Simulation summary

Calculations on a (1 0 0) slab of NiSi<sub>2</sub>Ta [Pmn2<sub>1</sub>] (8.2 Å film) with rev-vdW-DF2 (remark: doubtful: it includes the strain energy of another functional's geometry) yield a surface energy of 1.4 J/m2. Calculations on a (0001) slab of Ti<sub>3</sub>Zr [P6<sub>3</sub>/mmc] (4.7 Å film) with GGA-PBEsol yield a surface energy of 1.8 J/m2.